Mg5Zn3 (C2/m), Au substituting for Zn (next to 8 Mg and 4 Zn), 1 in 12 by DFT-PBEsol → substitution energy -1.24 eV
BaNb2O6 (Pbam), Pb substituting for Nb, 1 in 8 by PET-OMat-S (machine-learned potential) → substitution energy 7.79 eV
TaIrSi (P21/m), Bi substituting for Si (next to 5 Ir and 4 Ta), 1 in 12 by DFT (LDA) (remark: doubtful: it includes the strain energy of another functional's geometry) → substitution energy 5.02 eV
Nb₂AlC MAX phase (#194), substitutional bismuth impurity at the aluminum site, 1 of 8 replaced by r²SCAN+D3(BJ)-ATM → substitution energy 1.55 eV
ordered In0.75Al0.25As0.25Sb0.75 (P3m1, no. 156), Sn substitutional on Al (Sn_Al), 1 out of 4 by DFT-r2SCAN → substitution energy 0.65 eV
Ba2CdPoO6 (Fm-3m), N substituting for O, 1 in 24 by DFT (LDA) (remark: doubtful: it includes the strain energy of another functional's geometry) → substitution energy 5.18 eV
Hf2TiInC (P2/m), Sc substituting for Hf, 1 in 12 by DFT-r2SCAN → substitution energy -0.52 eV
Co2ZrSi2 (I4/mmm), Mo substituting for Co, 1 in 10 by r²SCAN+rVV10 → substitution energy 2.10 eV
orthorhombic AlAgO2, Pb substitutional on Ag (Pb_Ag), 1 out of 8 by DFT-r2SCAN → substitution energy -0.22 eV
Hf6GeAs2 (P31m, no. 157), Zr substitutional on Hf (Zr_Hf) (12-fold site), 1 out of 18 by DFT-HSE06 (remark: doubtful: it includes the strain energy of another functional's geometry) → substitution energy -0.16 eV
InHf2Ba3O9 (P-3m1, no. 164), Ca substitutional on Ba (Ca_Ba) (site 1 of 2), 1 out of 6 by SevenNet-0 (machine-learned potential) → substitution energy 0.43 eV
Cu2HgSnTe4 (I-42m), Zn substituting for Hg, 1 in 4 by DFT-PBEsol → substitution energy -0.41 eV
Cu2LaSb2 (Cmme, no. 67), Pb substitutional on Sb (Pb_Sb) (4-fold site), 1 out of 12 by DFT-r2SCAN → substitution energy 0.29 eV
δ′-Ti2N, Si substitutional on Ti (Si_Ti), 1 out of 20 by SCAN+rVV10 (remark: doubtful: it includes the strain energy of another functional's geometry) → substitution energy 3.13 eV
pyrite-type MgO2, Cd substitutional on Mg (Cd_Mg), 1 out of 16 by DFT (LDA) (remark: doubtful: it includes the strain energy of another functional's geometry) → substitution energy 3.91 eV
AgLa2Si3 (Fmmm, no. 69), Y substitutional on La (Y_La) (next to 4 Ag and 8 Si), 1 out of 8 by DFT-PBEsol → substitution energy 0.16 eV
AuAgBaS2 (C2/m, no. 12), Cu substitutional on Au (Cu_Au), 1 out of 6 by PET-OMat-S (machine-learned potential) → substitution energy -0.12 eV
zircon (ZrSiO4), Li substitutional on Si (Li_Si), 1 out of 6 by DFT (LDA) (remark: doubtful: it includes the strain energy of another functional's geometry) → substitution energy 11.03 eV
ordered Hf1.5Ti0.5BiP (P3m1, no. 156), Ge substitutional on Bi (Ge_Bi) (next to 6 Hf), 1 out of 8 by PET-OMAD-S (machine-learned potential) → substitution energy -0.43 eV
Ca9Sn3O2 (P-3m1), In substituting for Sn (site 2 of 2), 1 in 6 by DFT-HSE06 (remark: doubtful: it includes the strain energy of another functional's geometry) → substitution energy 1.22 eV
Hf2MoRu (P4/mmm), Ni substituting for Ru, 1 in 8 by DFT-r2SCAN → substitution energy 0.80 eV
β-Nb2C, N substitutional on C (N_C) (site 2 of 2), 1 out of 9 by MACE-MPA-0 (machine-learned potential) → substitution energy -0.97 eV
Fe2RhPd (P4/mmm), In substituting for Pd, 1 in 8 by DFT-HSE06 (remark: doubtful: it includes the strain energy of another functional's geometry) → substitution energy 1.14 eV
In3Pd2 (P-3m1, no. 164), Re substitutional on Pd (Re_Pd), 1 out of 12 by DFT (LDA) (remark: doubtful: it includes the strain energy of another functional's geometry) → substitution energy 2.85 eV